With r²SCAN+U, we obtain for monoclinic O4VZr in P2/c (at a temperature of 600 K) a single-grain lattice thermal conductivity κl (a axis, 100 nm grain) of 4.0 W m⁻¹ K⁻¹, a lattice thermal conductivity along the b axis within a single 100 nm grain of 3.0 W m⁻¹ K⁻¹ and a κL along c in a single 100 nm grain of 4.5 W m⁻¹ K⁻¹.

Calculations on conduction electrons in monoclinic La2NaO6Ta in P21/c with r²SCAN+SOC yield a thermoelectric power at room temperature and a carrier density of 1e+18 cm⁻³ of -682 uV/K, a thermoelectric power at room temperature and a carrier density of 1e+19 cm⁻³ of -484 uV/K, a thermoelectric power at room temperature and a carrier density of 1e+20 cm⁻³ of -291 uV/K and a thermoelectric power at room temperature and a carrier density of 1e+21 cm⁻³ of -120 uV/K.